Compound	Space group	expt.	Theory	Bulk modulus [GPa]
double perovskite MgBa2TeO6	-	-	r2SCAN	126
Th5Fe4OsC5H5	#84	-	r2SCAN	150
LiNa4H5	#71	-	r2SCAN	26
ZrBe2La2O7	#113	-	r2SCAN	135
Zn4Pd3Co	#139	-	r2SCAN	152
Co5Cu3Be8	Pm-3m	-	PBEsol	194
InCoO3	#63	-	r2SCAN	178
CrGe2	#140	-	r2SCAN	70
Hg3BeSe4	I-42m	-	r2SCAN+rVV10	59
FeTiAs	#62	-	r2SCAN	147
VMg3O4	#13	-	r2SCAN+U	171
GaMn2Hf3N	#227	-	PBEsol	172
SnCo4	#166	-	r2SCAN	150
MnAcN2	#64	-	r2SCAN	123
Bi2In4BaNa2Sb2	#166	-	r2SCAN+rVV10	33
AlIn3Fe2CoO10	#160	-	r2SCAN+U	187
HfFeAlH	C2/m	-	r2SCAN	133
Ba6AuScHf2Ti2O18	P3m1	-	r2SCAN	138
MgScZrN3	R3m	-	r2SCAN	187
AlSi5B23	P1	-	r2SCAN+rVV10	171
CrScO4	#141	-	r2SCAN+U	162
Ag2SrF4	#166	-	r2SCAN+rVV10	64
Al2SiO5	#12	Al2SiO5 (sillimanite, Pnma): bulk modulus = 175.1 GPa (single crystal, Voigt average of single-crystal stiffnesses, Brillouin scattering)	r2SCAN	206
CoFe2Sc2O7	P63mc	-	r2SCAN+U	183
Th2IrS	Cmcm	-	r2SCAN	122
Ni2Zr5Th	#11	-	r2SCAN	91
Mn2HTeBr	#5	-	r2SCAN+rVV10	37
Na2BaMgI6	R3	-	r2SCAN	17
Co11Mn7C2	#84	-	r2SCAN	195
FeHf6Te2	#189	-	r2SCAN	128
PbCd3O6H4F2	#10	-	r2SCAN+rVV10	104
Ti3NiN4	#11	-	r2SCAN	237